Computed values

amorphous Zr91La9 oxide by r2SCAN+rVV10 (remark: a learned potential made the glass) -> harmonic heat capacity (500 K) 0.523 J/(g K), harmonic heat capacity (600 K) 0.539 J/(g K)
amorphous arsenic-tellurium (40 at.% As and 60 at.% Te) by r2SCAN+rVV10 (remark: a learned potential made the glass) -> harmonic heat capacity (500 K) 0.231 J/(g K), harmonic heat capacity (600 K) 0.232 J/(g K)
amorphous Zr74B17Si9 by r2SCAN meta-GGA (remark: a learned potential made the glass) -> harmonic heat capacity (100 K) 0.199 J/(g K), harmonic heat capacity (150 K) 0.252 J/(g K), harmonic heat capacity (200 K) 0.282 J/(g K), harmonic heat capacity (250 K) 0.301 J/(g K), harmonic heat capacity (300 K) 0.313 J/(g K), harmonic heat capacity (400 K) 0.326 J/(g K)
a-In–Ge–Se–S (20 at.% In, 14 at.% Ge, 50 at.% Se and 16 at.% S) by r2SCAN+rVV10 (remark: a learned potential made the glass) -> harmonic heat capacity (100 K) 0.214 J/(g K), harmonic heat capacity (150 K) 0.258 J/(g K), harmonic heat capacity (200 K) 0.281 J/(g K), harmonic heat capacity (250 K) 0.294 J/(g K), harmonic heat capacity (300 K) 0.301 J/(g K), harmonic heat capacity (400 K) 0.310 J/(g K)
a-Ge–Te–S (50 at.% Ge, 23 at.% Te and 27 at.% S) by r2SCAN+rVV10 (remark: a learned potential made the glass) -> harmonic heat capacity (500 K) 0.328 J/(g K), harmonic heat capacity (600 K) 0.330 J/(g K)
amorphous Co75B12Mo8Ga5 by r2SCAN meta-GGA (remark: a learned potential made the glass; some cells are partly ordered) -> harmonic heat capacity (100 K) 0.221 J/(g K), harmonic heat capacity (150 K) 0.302 J/(g K), harmonic heat capacity (200 K) 0.348 J/(g K), harmonic heat capacity (250 K) 0.375 J/(g K), harmonic heat capacity (300 K) 0.392 J/(g K), harmonic heat capacity (400 K) 0.411 J/(g K)
amorphous Al39B22Ca20Si19 oxide by r2SCAN+rVV10 (remark: a learned potential made the glass) -> harmonic heat capacity (100 K) 0.278 J/(g K), harmonic heat capacity (150 K) 0.439 J/(g K), harmonic heat capacity (200 K) 0.574 J/(g K), harmonic heat capacity (250 K) 0.685 J/(g K), harmonic heat capacity (300 K) 0.775 J/(g K), harmonic heat capacity (400 K) 0.909 J/(g K)
Fe–Al–Ta metallic glass (73 at.% Fe, 18 at.% Al and 9 at.% Ta) by r2SCAN meta-GGA (remark: a learned potential made the glass; some cells are partly ordered) -> harmonic heat capacity (500 K) 0.386 J/(g K), harmonic heat capacity (600 K) 0.390 J/(g K)
a-Hf0.31Si0.25Al0.22Y0.22Ox by r2SCAN+rVV10 (remark: a learned potential made the glass) -> harmonic heat capacity (500 K) 0.510 J/(g K), harmonic heat capacity (600 K) 0.533 J/(g K)
a-Si-Al-O-N (cation ratio Si:Al = 85:15, N/(N+O) = 0.5) by r2SCAN+rVV10 (remark: a learned potential made the glass) -> harmonic heat capacity (500 K) 0.968 J/(g K), harmonic heat capacity (600 K) 1.04 J/(g K)
a-ZrLaOx (Zr:La = 78:22) by r2SCAN+rVV10 (remark: a learned potential made the glass) -> harmonic heat capacity (100 K) 0.174 J/(g K), harmonic heat capacity (150 K) 0.267 J/(g K), harmonic heat capacity (200 K) 0.337 J/(g K), harmonic heat capacity (250 K) 0.388 J/(g K), harmonic heat capacity (300 K) 0.424 J/(g K), harmonic heat capacity (400 K) 0.469 J/(g K)
a-Hf-Si-O-N (cation ratio Hf:Si = 87:13, N/(N+O) = 0.07) by r2SCAN+rVV10 (remark: a learned potential made the glass) -> harmonic heat capacity (500 K) 0.338 J/(g K), harmonic heat capacity (600 K) 0.351 J/(g K)
amorphous Ti28W28Co27N17 by r2SCAN meta-GGA (remark: a learned potential made the glass) -> harmonic heat capacity (500 K) 0.284 J/(g K), harmonic heat capacity (600 K) 0.289 J/(g K)
a-As–Te–Se (26 at.% As, 33 at.% Te and 41 at.% Se) by r2SCAN+rVV10 (remark: a learned potential made the glass) -> harmonic heat capacity (500 K) 0.262 J/(g K), harmonic heat capacity (600 K) 0.263 J/(g K)
a-Si0.51B0.27Ca0.22Ox by r2SCAN+rVV10 (remark: a learned potential made the glass) -> harmonic heat capacity (500 K) 0.988 J/(g K), harmonic heat capacity (600 K) 1.05 J/(g K)
amorphous Sb22S78 by r2SCAN+rVV10 (remark: a learned potential made the glass) -> harmonic heat capacity (100 K) 0.277 J/(g K), harmonic heat capacity (150 K) 0.348 J/(g K), harmonic heat capacity (200 K) 0.391 J/(g K), harmonic heat capacity (250 K) 0.418 J/(g K), harmonic heat capacity (300 K) 0.435 J/(g K), harmonic heat capacity (400 K) 0.453 J/(g K)